First-principles data

1. the aqueous cleavage of the Ge-Ge bond of GeH(GeH3)(OH)-GeH3 (a cluster model of germanium) by HF with H3O⁺, 3 further explicit waters, etchant at 1 mol/L, its parts already together, associative path: ωB97M-V/C-PCM//B3LYP-D4 (remark: this method missed its lab check; the change with temperature is unreliable; ωB97M-V's barriers for Ge and SiGe are far above those from measured etch rates) log10 of the Eyring rate per bond in s⁻¹ (80 °C, 1 mol/L of preassociated etchant) -13.7
2. aqueous F⁻ attack on cluster-modeled low-k organosilicate (SiF3-CH3) with Si-C bond rupture, 6 further explicit waters, etchant at 1 mol/L, associative path: r²SCAN-D4/SMD//B3LYP-D4 (remark: this method missed its lab check; the change with temperature is unreliable) log10 of the Eyring rate per bond in s⁻¹ (80 °C, 1 mol/L of etchant) -3.8
3. Ge–Si bond oxidation in GeHF2-SiH3 (SiGe cluster model) by aqueous H2O2, 3 further explicit waters, etchant at 1 mol/L, multistep oxidation: ωB97M-V/C-PCM//B3LYP-D4 (remark: this method missed its lab check; the change with temperature is unreliable; ωB97M-V's barriers for Ge and SiGe are far above those from measured etch rates) log10 of the Eyring rate per bond in s⁻¹ (80 °C, 1 mol/L of etchant) -0.1
4. neutral aqueous hydrolysis of Ti(OH)3–OTi(OH)3 (a cluster mimicking TiO2) at the Ti–O bond, 4 further explicit waters, in pure water, hydrolysis: ωB97M-V/C-PCM//B3LYP-D4 (remark: this method missed its lab check; the change with temperature is unreliable; the metal has fewer neighbors than in many solids, so may react far more easily than its film; the metal may hold too few waters; ωB97M-V's barriers on metals are below measured ones; forms with a further bridge, which can be much lower, were left out) log10 of the Eyring rate per bond in s⁻¹ (80 °C, in pure water) 5.0, log10 of the Eyring rate per bond in s⁻¹ (160 °C, in pure water) 4.2
5. aqueous reaction Si(NH2)3-NH2 + F⁻ (Si–N cleavage, SiN_x cluster model), 4 further explicit waters, etchant at 1 mol/L, associative path: ωB97M-V/C-PCM//B3LYP-D4 (remark: this method missed its lab check; the change with temperature is unreliable; ωB97M-V's Si-N barriers are far below those from measured etch rates) log10 of the Eyring rate per bond in s⁻¹ (80 °C, 1 mol/L of etchant) 2.2
6. wet chemical oxidation of the Ge-Si bond in SiGe (cluster model GeH2(SiH3)-SiH3) by HO2⁻ in water, 4 further explicit waters, etchant at 1 mol/L, multistep oxidation: ωB97M-V/C-PCM//B3LYP-D4 (remark: this method missed its lab check; the change with temperature is unreliable; ωB97M-V's barriers for Ge and SiGe are far above those from measured etch rates) log10 of the Eyring rate per bond in s⁻¹ (80 °C, 1 mol/L of etchant) 6.1
7. reaction of HF with Al(OH)2(H2O)–AsH2 (model compound for AlAs) that cleaves the Al–As linkage in aqueous solution, 3 further explicit waters, etchant at 1 mol/L, a path on which the metal first binds the new group: PBE0-D3(BJ)/SMD//B3LYP-D4 (remark: this method missed its lab check; the change with temperature is unreliable; the metal has fewer neighbors than in many solids, so may react far more easily than its film; the metal may hold too few waters; ωB97M-V's barriers on metals are below measured ones) log10 of the Eyring rate per bond in s⁻¹ (80 °C, 1 mol/L of etchant) 6.2
8. aqueous oxidation of the Si-Si bond of SiH2(NH2)-SiH3 (a cluster model of silicon-rich nitride) by H2O2, 3 further explicit waters, etchant at 1 mol/L, multistep oxidation: DLPNO-CCSD(T)/CBS//B3LYP-D4 plus ωB97M-V/SMD solvation (remark: this method missed its lab check; the change with temperature is unreliable; probably overstates the barrier, as another protonated group would leave first) log10 of the Eyring rate per bond in s⁻¹ (80 °C, 1 mol/L of etchant) 1.0
9. wet-etch step in which aqueous F⁻ with NH4⁺ cleaves the Si-Si bond of Si(SiH3)3-SiH3 (cluster model of Si), 3 further explicit waters, etchant at 1 mol/L, its parts already together, direct path with no adduct: r²SCAN-D4/SMD//B3LYP-D4 (remark: this method missed its lab check; the change with temperature is unreliable) log10 of the Eyring rate per bond in s⁻¹ (80 °C, 1 mol/L of preassociated etchant) -9.5
10. Si–N bond-breaking reaction of Si(NHSiH3)F2-NHSiH3 (a cluster representing silicon nitride) with HF and HCl in water, 3 further explicit waters, etchant at 1 mol/L, its parts already together, associative path: LC-ωPBE-D3(BJ)/SMD//B3LYP-D4 (remark: this method missed its lab check; the change with temperature is unreliable; ωB97M-V's Si-N barriers are far below those from measured etch rates) log10 of the Eyring rate per bond in s⁻¹ (80 °C, 1 mol/L of preassociated etchant) 4.0
11. hydrolysis of the Si–Br bond in Si(SiH3)3–Br (a cluster model of halogen-etched silicon) in aqueous solution, no further explicit waters, etchant at 1 mol/L, direct path with no adduct: PBE0-D3(BJ)/SMD//B3LYP-D4 (remark: this method missed its lab check; the change with temperature is unreliable; rough, as its top isn't a saddle) log10 of the Eyring rate per bond in s⁻¹ (80 °C, in pure water) -4.7, log10 of the Eyring rate per bond in s⁻¹ (160 °C, in pure water) -2.2
12. OH⁻-mediated scission of the Si–O bond of the SiO2 cluster model Si(OSiH3)(OH)2-OH in water, 3 further explicit waters, etchant at 1 mol/L, associative path: r²SCAN-D4/SMD//B3LYP-D4 (remark: this method missed its lab check; the change with temperature is unreliable) log10 of the Eyring rate per bond in s⁻¹ (80 °C, 1 mol/L of etchant) 4.4
13. acid hydrolysis of the Si–C bond in the low-k organosilicate cluster model Si(OH)3-CH3 by aqueous H3O⁺, 6 further explicit waters, etchant at 1 mol/L, dissociative path: ωB97M-V/C-PCM//B3LYP-D4 (remark: this method missed its lab check; the change with temperature is unreliable; probably too high, as the hydronium must stay beside the bond) log10 of the Eyring rate per bond in s⁻¹ (80 °C, 1 mol/L of etchant) -14.4, log10 of the Eyring rate per bond in s⁻¹ (160 °C, 1 mol/L of etchant) -11.2
14. reaction of H3PO4 with AlF2(H2O)–NHAl(OH)2(H2O) (model compound for AlN) that cleaves the Al–N linkage in aqueous solution, 3 further explicit waters, etchant at 1 mol/L, a path on which the metal first binds the new group: PBE0-D3(BJ)/SMD//B3LYP-D4 (remark: this method missed its lab check; the change with temperature is unreliable; rough, as its top isn't a saddle; the metal has fewer neighbors than in many solids, so may react far more easily than its film; the metal may hold too few waters; ωB97M-V's barriers on metals are below measured ones; forms with a further bridge, which can be much lower, were left out) log10 of the Eyring rate per bond in s⁻¹ (80 °C, 1 mol/L of etchant) 5.1, log10 of the Eyring rate per bond in s⁻¹ (160 °C, 1 mol/L of etchant) 6.8
15. OH⁻-induced splitting of WO2(OH)-OWO2OH (WO3 model cluster) at its W–O bond under aqueous conditions, 4 further explicit waters, etchant at 1 mol/L, hydrolysis: LC-ωPBE-D3(BJ)/SMD//B3LYP-D4 (remark: this method missed its lab check; the change with temperature is unreliable; the metal has fewer neighbors than in many solids, so may react far more easily than its film; the metal may hold too few waters; ωB97M-V's barriers on metals are below measured ones; forms with a further bridge, which can be much lower, were left out) log10 of the Eyring rate per bond in s⁻¹ (80 °C, 1 mol/L of etchant) 6.3
16. hydrolytic Si–N scission by the acid H3O⁺(aq) in a SiF3-NHSi(OH)3 cluster representing silicon nitride, 3 further explicit waters, etchant at 1 mol/L, associative path: PBE0-D3(BJ)/SMD//B3LYP-D4 (remark: this method missed its lab check; the change with temperature is unreliable; ωB97M-V's Si-N barriers are far below those from measured etch rates) log10 of the Eyring rate per bond in s⁻¹ (80 °C, 1 mol/L of etchant) 3.1, log10 of the Eyring rate per bond in s⁻¹ (160 °C, 1 mol/L of etchant) 2.8
17. the aqueous oxidation of the Si-Ge bond of SiH2(GeH3)-GeH3 (a cluster model of SiGe) by H2O2, 2 further explicit waters, etchant at 1 mol/L, multistep oxidation: PBE0-D3(BJ)/SMD//B3LYP-D4 (remark: this method missed its lab check; the change with temperature is unreliable; ωB97M-V's barriers for Ge and SiGe are far above those from measured etch rates) log10 of the Eyring rate per bond in s⁻¹ (80 °C, 1 mol/L of etchant) -5.7
18. the aqueous cleavage of the Ti-N bond of Ti(OOH)(OH)2-NHTi(OH)3 (a cluster model of titanium nitride in peroxide) by HF with H3O⁺, 3 further explicit waters, etchant at 1 mol/L, its parts already together, a path on which the metal first binds the new group: PBE0-D3(BJ)/SMD//B3LYP-D4 (remark: this method missed its lab check; the change with temperature is unreliable; the metal has fewer neighbors than in many solids, so may react far more easily than its film; the metal may hold too few waters; ωB97M-V's barriers on metals are below measured ones; forms with a further bridge, which can be much lower, were left out) log10 of the Eyring rate per bond in s⁻¹ (80 °C, 1 mol/L of preassociated etchant) 8.4
19. the aqueous cleavage of the Si-N bond of Si(NH2)2(OH)-NH2 (a cluster model of silicon nitride) by OH⁻ with N(CH3)4⁺, 3 further explicit waters, etchant at 1 mol/L, its parts already together, associative path: PBE0-D3(BJ)/SMD//B3LYP-D4 (remark: this method missed its lab check; the change with temperature is unreliable; ωB97M-V's Si-N barriers are far below those from measured etch rates) log10 of the Eyring rate per bond in s⁻¹ (80 °C, 1 mol/L of preassociated etchant) 1.7
20. the aqueous oxidation of the Si-Ge bond of Si(OH)2-Ge on an edge of a ten-atom cage cut from silicon and capped with H, as on a (100) face, with Si elsewhere (a cluster model of SiGe) by HO2⁻, 3 further explicit waters, etchant at 1 mol/L, multistep oxidation: ωB97M-V/C-PCM//B3LYP-D4 (remark: this method missed its lab check; the change with temperature is unreliable; ωB97M-V's barriers for Ge and SiGe are far above those from measured etch rates) log10 of the Eyring rate per bond in s⁻¹ (80 °C, 1 mol/L of etchant) 7.7
21. aqueous cleavage of the Si-O bond of SiH2(SiH3)-OH (a cluster model of silicon) by acid hydrolysis with H3O⁺, 3 further explicit waters, etchant at 1 mol/L, associative path: LC-ωPBE-D3(BJ)/SMD//B3LYP-D4 (remark: this method missed its lab check; the change with temperature is unreliable; probably too high, as the hydronium must stay beside the bond) log10 of the Eyring rate per bond in s⁻¹ (80 °C, 1 mol/L of etchant) 4.0, log10 of the Eyring rate per bond in s⁻¹ (160 °C, 1 mol/L of etchant) 4.2